Simulation summary

amorphous In-Ga-Zn-O (In:Ga:Zn = 1:3:6), Ga atom (neighbours O at 1.83, 1.88 and 1.94 Å; H at 1.57 Å; nearest metal Zn at 3.04 Å; 1.57 Å from the defect) at an O vacancy with one H 4.2 Å away (charge -1; as H on metal; the missing O was bonded to 1 Ga and 3 Zn; the metals nearest to the vacant site are Zn at 1.4 Å, Zn at 1.4 Å, Zn at 1.6 Å, Zn at 3.4 Å and Zn at 3.4 Å)
functional: LAK on r2SCAN geometries
remark: such values missed their lab check; a learned potential made the glass; metals trap two of the electrons, and in HSE06 such forms are almost never as stable as charge +1
nuclear quadrupole coupling constant C_Q of ⁷¹Ga: 23.7 MHz
EFG asymmetry parameter η: 0.64

amorphous Ga-Zn oxide (Ga:Zn = 1:1), Ga atom (with a share of the trapped electrons; neighbours O at 1.87, 1.88 and 1.98 Å; nearest metal Ga at 2.54 Å; 2.83 Å from the defect) at interstitial H (charge -1; as a hydroxyl; nearest metals Ga at 2.4 Å, Ga at 2.6 Å, Zn at 2.7 Å, Ga at 2.8 Å and Ga at 2.8 Å)
functional: LAK on r2SCAN geometries
remark: such values missed their lab check; a learned potential made the glass; metals trap two of the electrons
nuclear quadrupole coupling constant C_Q of ⁷¹Ga: 22.8 MHz
EFG asymmetry parameter η: 0.77

amorphous In-Ga oxide (In:Ga = 1:2), Ga atom (bonded to 5 O; 3.06 Å from the defect) at interstitial H (charge -1; as a hydroxyl; nearest metals Ga at 2.4 Å, Ga at 2.4 Å, Ga at 2.5 Å, In at 2.6 Å and Ga at 3.1 Å)
functional: LAK on r2SCAN geometries
remark: such values missed their lab check; a learned potential made the glass; metals trap two of the electrons, and in HSE06 such forms are almost never as stable as charge +1; includes a lasting rearrangement of the glass
nuclear quadrupole coupling constant C_Q of ⁷¹Ga: 8.3 MHz

amorphous Ga-Zn oxide (Ga:Zn = 5:1), Ga atom (bonded to 4 O; 3.00 Å from the defect) at an O vacancy with one H 2.4 Å away (charge -1; as H on metal; the missing O was bonded to 3 Ga; the metals nearest to the vacant site are Ga at 1.5 Å, Ga at 1.7 Å, Ga at 2.1 Å, Ga at 3.1 Å and Zn at 3.4 Å)
functional: HSE06 on r2SCAN geometries
remark: such values missed their lab check; a learned potential made the glass; metals trap two of the electrons
nuclear quadrupole coupling constant C_Q of ⁷¹Ga: -19.6 MHz

amorphous In-Ga-Zn oxide (In:Ga:Zn = 3:2:1), Ga atom (bonded to 4 O; 3.70 Å from the defect) at interstitial H (charge -1; as H on metal; nearest metals Zn at 1.7 Å, In at 1.8 Å, In at 2.6 Å, In at 3.3 Å and Ga at 3.7 Å)
functional: LAK on r2SCAN geometries
remark: such values missed their lab check; a learned potential made the glass; usually not the lowest form at this charge
nuclear quadrupole coupling constant C_Q of ⁷¹Ga: 21.8 MHz

amorphous In-Ga-Zn-O (In:Ga:Zn = 2:1:1), Ga atom (bonded to 4 O; 3.85 Å from the defect) at an O vacancy with one H 3.7 Å away (charge -1; as H on metal; the missing O was bonded to 1 In, 1 Ga and 1 Zn; the metals nearest to the vacant site are In at 2.2 Å, In at 2.6 Å, Ga at 3.3 Å, Zn at 3.6 Å and Ga at 3.8 Å)
functional: LAK on r2SCAN geometries
remark: such values missed their lab check; a learned potential made the glass; it may ionize in a larger cell; metals trap two of the electrons, and in HSE06 such forms are almost never as stable as charge +1; includes a lasting rearrangement of the glass
nuclear quadrupole coupling constant C_Q of ⁷¹Ga: 10.2 MHz

a-In-Ga-O (cation ratio In:Ga = 2:1), Ga atom (with a share of the trapped electrons; neighbours O at 1.84, 1.86 and 1.94 Å; nearest metal In at 2.58 Å; 1.94 Å from the defect) at an O vacancy holding one H (charge -1; as H on metal; the missing O was bonded to 2 In and 2 Ga; nearest metals In at 1.9 Å, Ga at 1.9 Å, Ga at 2.1 Å, In at 2.6 Å and Ga at 3.5 Å)
functional: HSE06 on r2SCAN geometries
remark: such values missed their lab check; a learned potential made the glass; metals trap two of the electrons, and in HSE06 such forms are almost never as stable as charge +1
nuclear quadrupole coupling constant C_Q of ⁷¹Ga: 15.4 MHz
EFG asymmetry parameter η: 0.37

amorphous In-Ga-Zn-O (In:Ga:Zn = 1:4:1), Ga atom (bonded to 4 O; 2.96 Å from the defect) at an O vacancy (charge +2; the missing O was bonded to 2 Ga and 1 Zn; nearest metals Ga at 1.6 Å, Ga at 2.4 Å, Zn at 2.7 Å, Ga at 3.0 Å and Ga at 3.5 Å)
functional: DFT-r2SCAN
remark: such values missed their lab check; a learned potential made the glass; includes a lasting rearrangement of the glass
nuclear quadrupole coupling constant C_Q of ⁷¹Ga: -12.1 MHz
EFG asymmetry parameter η: 0.56